First-principles data

With transition-state theory on ωB97M-V//r²SCAN+rVV10, we obtain for the reaction [C4H9O3P]H* + Hf(NEtMe)4 → [C4H9O3P]Hf(NEtMe)3* + HNEtMe (Hf(NEtMe)4 = tetrakis(ethylmethylamido)hafnium) at a full inhibitor layer of butylphosphonic acid (bound by BuPO3H2 + OH* → PC4H10O3* + H2O; 3.4 per nm²) on amorphous SiO2 surface bearing 4.1 OH groups per nm² (1.45 nm² periodic slab, gas held at 10 Pa) (remark: not checked against measurements; a chelated product may be lower; from a constrained structure, not a true saddle; one patch of a glass that a learned potential made; the slab has a lower form; the top may be a constrained point on the way into the layer; with estimated vibrations) a log10 of the net rate per site in s⁻¹ at 150 °C, ignoring competing reactions of -0.7, a log10 of the net rate per site in s⁻¹ at 250 °C, ignoring competing reactions of -2.0 and a log10 of the net rate per site in s⁻¹ at 350 °C, ignoring competing reactions of -2.9.

Calculations on the reaction O-[C2H6ClSi]* + MoCl5 → O-MoCl4* + [C2H6ClSi]Cl at a full inhibitor layer of dichlorodimethylsilane (bound by SiMe2Cl2 + H* → SiC2H6Cl* + HCl; 3.6 per nm²) on amorphous Al2O3 surface bearing 7.2 OH groups per nm² (1.11 nm² periodic slab, gas held at 10 Pa) with transition-state theory on r²SCAN+rVV10 (remark: not checked against measurements; from a constrained structure, not a true saddle; one patch of a glass that a learned potential made; the final products' energy is unknown; the slab has a lower form; with estimated vibrations) yield a log10 of the net rate per site in s⁻¹ at 250 °C, ignoring competing reactions of -31.7, a log10 of the net rate per site in s⁻¹ at 400 °C, ignoring competing reactions of -25.2 and a log10 of the net rate per site in s⁻¹ at 550 °C, ignoring competing reactions of -21.0.

With transition-state theory on HSE06-D3(BJ)//r²SCAN+rVV10, we obtain for the reaction N-H* + Ru(EtCp)2 → N-Ru(EtCp)* + EtCpH (Ru(EtCp)2 = bis(ethylcyclopentadienyl)ruthenium) at a full inhibitor layer of HCOOH (bound by HCOOH + NH2* → CHO2* + NH3; 4.3 per nm²), less one molecule per cell, on a-Si3N4 surface bearing 4.3 NH2 groups and 4.3 NH groups per nm² (1.16 nm² periodic slab, gas held at 10 Pa) (remark: not checked against measurements; an unconfirmed saddle; crowded by its periodic images; its edge-sharing tetrahedra may be unusually reactive; one patch of a glass that a learned potential made; the separated products may be too high; the slab has a lower form; with estimated vibrations) a log10 of the net rate per site in s⁻¹ at 150 °C, ignoring competing reactions of -24.5, a log10 of the net rate per site in s⁻¹ at 250 °C, ignoring competing reactions of -20.1 and a log10 of the net rate per site in s⁻¹ at 350 °C, ignoring competing reactions of -17.1.

Calculations on the reaction O-H* + HfCl4 → O-HfCl3* + HCl at a full inhibitor layer of 3-hexyne (bound by hexyne + H* → C6H11*; 2.5 per nm²) on amorphous HfO2 surface bearing 6.7 OH groups per nm² (1.19 nm² periodic slab, gas held at 10 Pa) with transition-state theory on r²SCAN+rVV10 (remark: not checked against measurements; includes a rearrangement of the surface; one patch of a glass that a learned potential made; with estimated vibrations) yield a log10 of the net rate per site in s⁻¹ at 150 °C, ignoring competing reactions of -0.9, a log10 of the net rate per site in s⁻¹ at 250 °C, ignoring competing reactions of 1.8 and a log10 of the net rate per site in s⁻¹ at 350 °C, ignoring competing reactions of 2.6.

Calculations on the reaction benzotriazole → C6H4N3* + H* (by C-H scission) on W(110) (clean surface) (1.13 nm² periodic slab, gas held at 10 Pa) with transition-state theory on rev-vdW-DF2//r²SCAN+rVV10 (remark: this method missed its lab check on sticking probabilities; assumes that the H is carried off; with estimated vibrations) yield a log10 of the net rate per site in s⁻¹ at 150 °C, ignoring competing reactions of 4.4, a log10 of the net rate per site in s⁻¹ at 250 °C, ignoring competing reactions of 4.3, a log10 of the net rate per site in s⁻¹ at 350 °C, ignoring competing reactions of 4.3 and a log10 of the net rate per site in s⁻¹ at 450 °C, ignoring competing reactions of 4.3.

With transition-state theory on r²SCAN+rVV10, we obtain for the reaction EtOH → OEt* + H* (by O-H scission; EtOH = ethanol) on Mo(110) (clean surface) (1.12 nm² periodic slab, gas held at 10 Pa) (remark: this method missed its lab check on sticking probabilities) a log10 of the net rate per site in s⁻¹ at 150 °C, ignoring competing reactions of 4.6, a log10 of the net rate per site in s⁻¹ at 250 °C, ignoring competing reactions of 4.5, a log10 of the net rate per site in s⁻¹ at 350 °C, ignoring competing reactions of 4.5 and a log10 of the net rate per site in s⁻¹ at 450 °C, ignoring competing reactions of 4.5.

With transition-state theory on optB88-vdW//r²SCAN+rVV10, we obtain for the reaction Ru(cymene)(chd) → Ru(cymene)* + chd* (Ru(cymene)(chd) = (1,3-cyclohexadiene)(p-cymene)ruthenium) at a full inhibitor layer of butanethiol (bound by BuSH → C4H9S* + ½ H2; 5.7 per nm²) on bare Ru(0001) (1.57 nm² cell, gas at 10 Pa) (remark: not checked against measurements; a surface atom is drawn up, over an unknown barrier; from a constrained structure, not a true saddle; its electronic state is in doubt; the final products' energy is unknown; with estimated vibrations) a log10 of the net rate per site in s⁻¹ at 150 °C, ignoring competing reactions of -90.0, a log10 of the net rate per site in s⁻¹ at 250 °C, ignoring competing reactions of -73.3 and a log10 of the net rate per site in s⁻¹ at 350 °C, ignoring competing reactions of -62.0.

With transition-state theory on rev-vdW-DF2//r²SCAN+rVV10, we obtain for the reaction N-H* + SiMe3(NMe2) → N-SiMe3* + HNMe2 (SiMe3(NMe2) = (dimethylamino)trimethylsilane) on NH-terminated TiN(111) (a full NH monolayer on the sites of the next N layer) (0.93 nm² periodic slab, gas held at 10 Pa) (remark: this method missed its lab check on sticking probabilities) a log10 of the net rate per site in s⁻¹ at 150 °C, ignoring competing reactions of -28.8, a log10 of the net rate per site in s⁻¹ at 250 °C, ignoring competing reactions of -24.1, a log10 of the net rate per site in s⁻¹ at 350 °C, ignoring competing reactions of -20.9 and a log10 of the net rate per site in s⁻¹ at 450 °C, ignoring competing reactions of -18.6.